crystal & symmetry & case & theory & remark & result \\
\hline
Sn$_4$Pb$_2$Se$_5$Te & P3m1 & neutral Pb-on-Se antisite (Pb$_{Se}$) (site 2 of 5), 36-site supercell, all Δμ = 0 relative to the elemental phases & hybrid DFT (HSE06) & doubtful: it includes the strain energy of another functional's geometry & defect formation energy 2.56 eV \\
K3BAs2 & C2/c & (110) surface, 6.3 Å film & DFT (r2SCAN) & - & calculated band gap 1.61 eV \\
SnCdCu$_2$STe$_3$ & Cm & Bi replacing Te (Bi$_{Te}$) (site 2 of 2), sublattice concentration 1/12 & DFT (LDA) & doubtful: it includes the strain energy of another functional's geometry & substitution energy E$_{sub}$ 1.14 eV \\
ScSe & P6$_3$/mmc & neutral missing Se atom (V$_{Se}$) (site 2 of 2), supercell size: 32 atoms & optB88-vdW & - & DOS near E$_F$ (about ±0.4 eV) 0.566 states/eV per atom \\
AgZrHf(110) slab & P4/mmm & film 9.0 angstroms in thickness & MS0 & - & calculated band gap 0.00 eV \\
Fe$_3$Ti$_2$Sb$_2$(11-20) slab & R3m & film 10.4 angstroms in thickness & r²SCAN+rVV10 & doubtful: the gap is so narrow that the bands may be crossed or inverted & calculated smallest direct gap 0.171 eV \\
In$_2$Zn$_2$Au$_4$Ca$_3$ & P-3m1 & neutral Au-on-In antisite (Au$_{In}$), 33-site supercell, all Δμ = 0 relative to the elemental phases & DFT (PBEsol) & - & defect formation energy 0.46 eV \\
InScK$_2$O$_4$ & P2/m & - & r²SCAN0 & - & calculated maximum gap around the Fermi energy 5.628 eV; calculated energy gap between occupied and unoccupied states 5.628 eV \\